Computed values

compound & symmetry & method & volume [Å³ per atom] \\
\hline
MgHf4Zr5 & P4/mmm & DFT (PBEsol) & 22 \\
CdHg$_{2}$Se$_{3}$ & Cc & Stillinger-Weber (force field) & 28 \\